Calculated properties

* cubic Al18Mo2Mg3 in Fd-3m, cubic, neutral aluminum vacancy, 48f site at (0.48, 0.12, 0.12), Al-rich conditions: r2SCAN meta-GGA E_form 0.81 eV